Simulation summary

Q: What does SevenNet-0 (machine-learned potential) give for ZrWCoSi2 (space group I-4m2)?
A: The G_Hill is 29.19 GPa, the modulus of elasticity (Hill average) is 83.40 GPa, the C11 is 199.2 GPa, the C12 is 195.9 GPa, the C13 is 173.2 GPa and the C33 is 276.7 GPa.

Q: What does rVV10 give for a free-standing 2D crystal of N2S3Cl2 (space group P21, no. 4) (1-layer)?
A: The hole effective mass (harmonic mean over directions) is 1.779 m0.